r2SCAN+rVV10 predicts that Cs2CaCdI6 in P-3m1 has a me* in the ab plane of 0.38 m₀ and a conduction-band effective mass along c of 9.3 m₀.
r2SCAN+rVV10 predicts that Tl3PrDy2Te6 in C2/m has a me*[100] of 0.39 m₀, an electron mass parallel to the b-axis of 0.45 m₀ and an effective mass of electrons along the ab-plane normal of 4.1 m₀.
r2SCAN meta-GGA predicts that NaOsAsO6 in C2 has a conduction-band effective mass at 2° from the c axis of 5.8 m₀ and an electron mass parallel to the b-axis of 8.5 m₀.
r2SCAN meta-GGA predicts that Sr2(AsO4)Br in Pbcm has a me*[100] of 0.42 m₀, a conduction-band effective mass along c of 0.42 m₀ and an electron mass parallel to the b-axis of 0.45 m₀.
Experiment gives SiC (4H, P63mc) an electron mass of 0.42 m_e (in the basal plane, 298 K). Experiment gives SiC (6H, P63mc) an electron mass of 2 m_e (along c, 300 K). r2SCAN meta-GGA predicts that 10H-carborundum in P3m1 has a me* in the ab plane of 0.35 m₀ and a conduction-band effective mass along c of 2.8 m₀.
r2SCAN meta-GGA gives Cs2VO4H in Cmc21 a me*[100] of 1.5 m₀, a conduction-band effective mass along c of 12 m₀ and an electron mass parallel to the b-axis of 13 m₀.
r2SCAN+rVV10 predicts that C24H26Cl14N4Si in C2/m has an electron mass parallel to the b-axis of 13 m₀, an effective mass of electrons at an angle of 20° to the normal of the (100) plane of 13 m₀ and a conduction-band effective mass at 20° from the c axis of 44 m₀.
r2SCAN meta-GGA predicts that Ba2(TeO2)(TeO3) in Pm has an electron mass parallel to the b-axis of 0.70 m₀, an effective mass of electrons at an angle of 6° to the normal of the (100) plane of 2.5 m₀ and a conduction-band effective mass at 6° from the c axis of 14 m₀.
r2SCAN+U predicts that CaCrF5 in Immm has a me*[100] of 0.56 m₀ and an electron mass parallel to the b-axis of 7.9 m₀.
r2SCAN+U+rVV10 gives vanadium dibromide (VBr2) in P-3m1 a me* in the ab plane of 2.9 m₀ and a conduction-band effective mass along c of 5.9 m₀.
r2SCAN+rVV10 predicts that MgCd2I6 in C2/m has an electron mass parallel to the b-axis of 0.50 m₀, an electron mass 3° off the ab-plane normal of 0.58 m₀ and a me* at 3° from a of 0.84 m₀.
r2SCAN meta-GGA gives Li2Sr2Nb4O13 in I4/mmm a me* in the ab plane of 0.31 m₀.
r2SCAN+rVV10 gives Cs2ZnZrS4 in Fddd a me*[100] of 0.99 m₀, a conduction-band effective mass along c of 2.1 m₀ and an electron mass parallel to the b-axis of 4.8 m₀.
r2SCAN meta-GGA predicts that ScSbO4 in P21/c has an electron effective mass along an axis tilted 12 degrees from [101] of 0.44 m₀, an electron effective mass along an axis tilted 13 degrees from [10−1] of 0.49 m₀ and an electron mass parallel to the b-axis of 0.61 m₀.
r2SCAN+rVV10 predicts that C15H13N3O4 in P21 has an electron mass parallel to the b-axis of 2.2 m₀ and a me*[100] of 13 m₀.
r2SCAN+U gives LiInWF6 in C2/c an electron effective mass along an axis tilted 14 degrees from [101] of 4.2 m₀ and an electron mass parallel to the b-axis of 37 m₀.
r2SCAN+rVV10 predicts that KBaSeBr in P4/mmm has a me* in the ab plane of 0.34 m₀ and a conduction-band effective mass along c of 2.6 m₀.
r2SCAN+rVV10 predicts that In5IBr4 in C2/m has a me*[100] of 0.23 m₀, an electron mass parallel to the b-axis of 0.29 m₀ and an effective mass of electrons along the ab-plane normal of 1.7 m₀.
r2SCAN+rVV10 predicts that Ag2ZnBr2Cl2 in Pmn21 has a conduction-band effective mass along c of 0.32 m₀, an electron mass parallel to the b-axis of 0.33 m₀ and a me*[100] of 0.38 m₀.
r2SCAN+rVV10 gives Re2SeS3 in P-1 an electron effective mass along an axis tilted 23 degrees from [01−1] of 0.48 m₀, a me* at 6° from a of 0.52 m₀ and an electron mass 20° off the ab-plane normal of 5.3 m₀.
r2SCAN+U gives CaNi2O4 in P2/c an electron mass parallel to the b-axis of 1.6 m₀, a conduction-band effective mass at 16° from the c axis of 1.7 m₀ and an effective mass of electrons at an angle of 16° to the normal of the (100) plane of 7.4 m₀.
r2SCAN meta-GGA predicts that Ce3FeInS7 in P63 has a me* in the ab plane of 50 m₀ and a conduction-band effective mass along c of 2.7 m₀.
r2SCAN+rVV10 gives Ga2Se5 in I4/m a me* in the ab plane of 0.30 m₀ and a conduction-band effective mass along c of 0.50 m₀.
r2SCAN+rVV10 gives CaGeTe2 in Pm an electron mass parallel to the b-axis of 0.16 m₀, a me* at 24° from a of 0.39 m₀ and an electron effective mass along an axis tilted 10 degrees from [101] of 0.73 m₀.